Computed values

[HSE06] MgZn3Se4 (space group P-43m), Sb on Mg's site, an ordered alloy: dNN(Sb–Se) at q = +3 = 2.53 Å, Sb displacement from the ideal lattice site, charge state +3 = 0.01 Å, dNN(Sb–Se) at q = +2 = 2.65 Å, Sb displacement from the ideal lattice site, charge state +2 = 0.00 Å, dNN(Sb–Se) at q = +1 = 2.74 Å, Sb displacement from the ideal lattice site, charge state +1 = 0.00 Å